Simulation summary

Within HSE06-D3(BJ) on r²SCAN+rVV10 geometries, a BN monolayer on a polar CuBiP2Se6 monolayer (√7×√7 on 1×1 cells, rotated by 19°, the polar layer strained to fit, as the polar layer's dipole switches from away from BN to toward it) (remark: not checked against measurements; probably too large, from the D3 term) is found to have a ΔE of -1.60 meV Å⁻².
a freestanding HfO2 membrane with (-111) faces and 5 cation layers, derived from the monoclinic P21/c polymorph (after adsorption of 4 HF per 44 Å² on each of the two surfaces) was studied in r²SCAN+rVV10 (remark: not checked against measurements), where its cation interlayer relaxation Δd_1,2 vs. bulk (counted from the surface inward, top and bottom averaged) equals 0.9 % and its cation interlayer relaxation Δd_2,3 vs. bulk (counted from the surface inward, top and bottom averaged) equals 0.5 %.
ZrO2 with the monoclinic P21/c crystal structure (-1% biaxial strain relative to the polar phase's (001) plane, lowest-energy orientation for this phase) was studied in r²SCAN+rVV10 (remark: not checked against measurements), where its energy difference from the polar Pca2_1 film, E − E_film(Pca2_1) equals -27.6 meV per formula unit.
hcp Ru asymmetric 22° GB (10 -9 -1 7)/(5 -11 6 7) with interstitial C (ML-potential energy ranking 74 of 101 (1 = lowest energy), solute loading 0.84 atoms per nm²) was studied in RPBE (remark: not checked against measurements), where its impurity segregation energy from the most stable site in the ruthenium bulk (negative if the impurity is bound) equals -0.27 eV.
Within ωB97M-V//ωB97X-D3(BJ), gaseous Ru(OMe)2 (name: dimethoxoruthenium) is found to have a ΔE_relax (anion, neutral geometry → anion geometry) of -0.13 eV.
Within DFT (PBEsol), the Σ99 (771)[1-10] symmetric tilt grain boundary in diamond-cubic Ge (remark: not checked against measurements; a lower structure may exist; may depend on the cell's size) is found to have a grain boundary energy per unit area of 0.361 J m-2.
zinc blende GaN co-doped with 25% Mg and 12.5% Nb on the cation sites (no applied stress, one SQS realization with cell contents Ga30Mg12Nb6N48) was studied in HSE06 on r²SCAN+rVV10 geometries (remark: this method missed its lab check), where its calculated band gap Eg (counting any defect levels) equals 2.2 eV.
Pinacolborane adsorbed on amorphous Al2O3 with 7.2 OH per nm² (1.11 nm² cell) was studied in HSE06-D3(BJ)//r²SCAN+rVV10 (remark: not checked against measurements; includes a surface proton's move; one patch of a glass that a learned potential made; the slab has a lower form), where its adsorption energy of the intact molecule, negative when bound equals -1.40 eV.
A Cl atom (bonded to Al of the surface) of the adsorbed product of the step MoO2Cl2 → MoO2Cl* + Cl* on bare AlN(10-10) (coverage 1.08 per nm²) was studied in PBEsol ΔSCF on r²SCAN+rVV10 geometries (remark: not checked against measurements; the product may have lower forms), where its Cl 2p3/2 binding energy shift relative to Cl bonded to Mo in gas-phase MoO2Cl2 equals -2.93 eV.
Within ωB97M-V/SMD//B3LYP-D4, the aqueous cleavage of the Si-H bond of SiH(SiH3)2-H (a cluster model of silicon) by HF with H3O⁺ (explicit solvation by 3 extra waters, 1 molar etchant in preassociated form, direct channel, not via an adduct) (remark: this method missed its lab check) is found to have a ΔG of the reactant complex vs. separated reactants (25 °C) of 31.6 kJ/mol, a Gibbs free energy of activation for Si–F bond formation, Si–H bond cleavage and 3 H transfers at 25 °C relative to the separated reactants of 101.6 kJ/mol and a G_rel of the product complex (25 °C, reference: infinitely separated reactants) of -28.7 kJ/mol.
Within RPBE//rev-vdW-DF2, the elementary step CH3NH* → CH2NH* + H* on the Al-terminated (110) surface of γ-TiAl is found to have an activation energy (Ea) relative to the adsorbed reactant state of 1.71 eV.
Within LDA on r²SCAN geometries, slip by 1/2[1-10] on (111) in GaP (F-43m) (in the shuffle set, under 3% tensile strain along the plane's normal, counting the work against that constant stress) (remark: not checked against measurements) is found to have a γ_usf, relaxed parallel as well as perpendicular to the slip plane of 1336 mJ/m².